At the RPBE//rev-vdW-DF2 level, Mo(110) with adsorbed SiF (remark: the same calculation in rev-vdW-DF2 missed its lab check) shows a formation energy w.r.t. HF(g) + SiH<sub>4</sub>(g) + H<sub>2</sub>(g) of -2.26 eV.

According to rev-vdW-DF2, Ru(0001) with adsorbed CHCHCHCHCHO (remark: this method missed its lab check) has a formation energy w.r.t. CH<sub>4</sub>(g) + H<sub>2</sub>O(g) + H<sub>2</sub>(g) of 3.88 eV.

At the HSE level, interstitial fluorine in amorphous InGaZnO<sub>4</sub> (site where it relaxes to a fluoride ion in charge state -1, F coordinated to two In atoms at 2.10 and 2.23 Å, E<sub>F</sub> at the CBM, relative to ½F<sub>2</sub>) (remark: a learned potential made the glass; not checked against measurements; one site in one model) shows a defect formation energy, q = -1 of -3.13 eV.

According to RPBE//rev-vdW-DF2, Rh(111) with adsorbed CH<sub>2</sub>CCHCH (remark: the same calculation in rev-vdW-DF2 missed its lab check) has a reaction energy of formation from gaseous CH<sub>4</sub> and gaseous H<sub>2</sub> of 4.97 eV.

At the RPBE//rev-vdW-DF2 level, Pt(111) with adsorbed CH<sub>3</sub>CH<sub>2</sub>CH<sub>2</sub> (remark: the same calculation in rev-vdW-DF2 missed its lab check) shows a reaction energy of formation from gaseous CH<sub>4</sub> and gaseous H<sub>2</sub> of 2.36 eV.

At the RPBE//rev-vdW-DF2 level, CH<sub>2</sub>NH<sub>2</sub> adsorbed on an aluminum-terminated γ-TiAl(110) slab (remark: the same calculation in rev-vdW-DF2 missed its lab check) shows a formation energy w.r.t. CH<sub>4</sub>(g) + NH<sub>3</sub>(g) + H<sub>2</sub>(g) of 1.23 eV.

According to r²SCAN+rVV10//rev-vdW-DF2, Ir(111) with adsorbed BO (remark: the same calculation in rev-vdW-DF2 missed its lab check) has a formation energy w.r.t. BH<sub>3</sub>(g) + H<sub>2</sub>O(g) + H<sub>2</sub>(g) of -2.09 eV.

At the RPBE//rev-vdW-DF2 level, atomic C adsorbed on W(110) (remark: the same calculation in rev-vdW-DF2 missed its lab check) shows a reaction energy of formation from gaseous CH<sub>4</sub> and gaseous H<sub>2</sub> of 1.11 eV.

According to HSE, substitutional N on the O site in amorphous In-Zn-O (In:Zn = 1:3) (substituting for O that had Zn neighbors at 1.96, 1.96 and 1.99 Å and one In at 2.18 Å, Fermi energy at the conduction band edge, with respect to ½N<sub>2</sub> and ½O<sub>2</sub>) (remark: a learned potential made the glass; not checked against measurements, and a related check on crystals missed; one site in one model; may include the glass's own relaxation) has a defect formation energy, q = +1 of 5.59 eV and a defect formation energy, q = -1 of 4.33 eV.

At the rev-vdW-DF2 level, AlH(N(CH<sub>3</sub>)<sub>2</sub>) on the Al/Ir-terminated IrAl(110) surface (remark: this method missed its lab check; a bond is so stretched that an adsorbate may be little more than its pieces) shows a formation energy w.r.t. Al(s) + CH<sub>4</sub>(g) + NH<sub>3</sub>(g) + H<sub>2</sub>(g) of -0.88 eV.

At the DD-PBE0 level, an interstitial O<sub>2</sub> molecule in 2:1:1 amorphous In-Ga-Zn oxide (ratio In:Ga:Zn) (void-adjacent site where it sits as triplet O<sub>2</sub> in charge state 0, neither O bonded to a metal, E<sub>F</sub> at the CBM, relative to O<sub>2</sub> gas) (remark: a learned potential made the glass; not checked against measurements, and a related check on crystals missed; without dispersion; one site in one model) shows a defect formation energy, q = 0 of 0.11 eV, a defect formation energy, q = -1 of -0.43 eV and a defect formation energy, q = -2 of -0.51 eV.

At the RPBE//rev-vdW-DF2 level, adsorbed SiFCH<sub>3</sub> on the Si-terminated (011) facet of IrSi (axes chosen so that b < a < c) (remark: the same calculation in rev-vdW-DF2 missed its lab check) shows a formation energy relative to CH<sub>4</sub>(g), SiH<sub>4</sub>(g), HF(g) and H<sub>2</sub>(g) of -1.71 eV.

According to optB88-vdW//rev-vdW-DF2, CH3C adsorbed on Si-terminated ZrSi2(021) (axes c < a < b) (remark: the same calculation in rev-vdW-DF2 missed its lab check) has a reaction energy of formation from gaseous CH<sub>4</sub> and gaseous H<sub>2</sub> of 1.47 eV.

At the HISS level, substitutional N at the O site in a-InGaZnO with In:Ga:Zn = 1:2:1 (at an O site with original bond lengths of 1.82 and 1.87 Å (Ga–O) and 2.08 Å (In–O), E<sub>F</sub> at the CBM, relative to ½N<sub>2</sub> and ½O<sub>2</sub>) (remark: a learned potential made the glass; not checked against measurements, and a related check on crystals missed; a single hole may be bound too weakly; one site in one model) shows a defect formation energy, q = 0 of 4.70 eV.

At the HSE06 (relaxed in HSE06) level, substitutional N at the O site in a-InGaZnO with In:Ga:Zn = 5:1:3 (O site with Zn–O = 2.06 Å and In–O = 2.09, 2.12, 2.46 Å before defect formation, E<sub>F</sub> = E<sub>CBM</sub>, chemical potentials from ½N<sub>2</sub> and ½O<sub>2</sub>) (remark: a learned potential made the glass; not checked against measurements, and a related check on crystals missed; one site in one model) shows a defect formation energy, q = +1 of 5.35 eV, a defect formation energy, q = 0 of 4.60 eV and a defect formation energy, q = -1 of 4.17 eV.

At the HSE06 (relaxed in HSE06) level, interstitial O<sub>2</sub> in a-Ga<sub>2</sub>O<sub>3</sub> (void-adjacent site where it sits as triplet O<sub>2</sub> in charge state 0, neither O bonded to a metal, E<sub>F</sub> at the CBM, relative to O<sub>2</sub> gas) (remark: a learned potential made the glass; not checked against measurements, and a related check on crystals missed; without dispersion; one site in one model) shows a defect formation energy, q = 0 of 1.40 eV, a defect formation energy, q = -1 of 0.30 eV and a defect formation energy, q = -2 of -0.73 eV.

At the optB88-vdW//rev-vdW-DF2 level, CHNC(CH<sub>3</sub>)NC on Al/Co-terminated CoAl(110) (remark: the same calculation in rev-vdW-DF2 missed its lab check) shows a formation energy w.r.t. CH<sub>4</sub>(g) + NH<sub>3</sub>(g) + H<sub>2</sub>(g) of 4.73 eV.

According to optB88-vdW//rev-vdW-DF2, NH(ads) on TiSi<sub>2</sub>(021) (C49 structure, Si termination, a < c < b) (remark: the same calculation in rev-vdW-DF2 missed its lab check) has a reaction energy of formation from gaseous NH<sub>3</sub> and gaseous H<sub>2</sub> of -0.94 eV.